DFT results

compound, space group, case, method, remark, electron effective mass [m₀]
lithium titanium bromide Li2TiBr6, #162, in the Li2HfBr6 lattice, rev-vdW-DF2, doubtful, 2.48
NiPS3, #12, uniaxial [100] strain of +1%, rev-vdW-DF2, doubtful, 1.24